Computed values

[PET-OMAD-S (machine-learned potential)] AgAl2Ti (space group P4/mmm, #123): elastic modulus C44 = 70.91 GPa, Hill-averaged Poisson ratio = 0.289, aggregate compressional wave velocity VP = 5.647 km/s, shear sound speed (polycrystalline) = 3.078 km/s, Debye temperature from elastic constants = 406.9 K
[MS2] HfSSe (space group P3m1, #156), 2D sheet, 3L (remark: doubtful): valence band maximum below the vacuum level = 5.90 eV
[PBE] O5Sn2Zn (001) (space group Cmcm, #63), thickness t = 15.6 Å: mean nearest-neighbour (NN) spacing = 2.017 angstrom, slab thickness d between the centres of the outermost atoms = 13.97 angstrom, minimum interatomic distance = 1.904 angstrom
[HSE06@PBE] F4InNa (11-20) (space group R-3m, #166), thickness t = 5.8 Å: valence band maximum below the vacuum level = 10.78 eV
[mBJ] CaCdO6Si2 (space group C2/c, #15): electron effective mass m* = 0.50 m₀
[PW91] TaPbSe2 (space group P-6m2), (11-20) surface, 3.4 Å film (remark: doubtful): density of electronic states g(E) within roughly 0.2 eV on either side of the Fermi level = 0.615 states/eV per atom
[SevenNet-l3i5 (machine-learned potential)] CuAlSnO4 (space group Imma), neutral Sn-on-Al antisite, 28-atom cell, from the pure elements (remark: doubtful: it relaxed to a cell whose proportions differ from the given one's by over 8%): formation energy E_f = 4.26 eV
[LDA] Al4As2PSb (space group Cmmm, #65) (remark: doubtful: it includes the strain energy of another functional's geometry): formation enthalpy = -0.21 eV/atom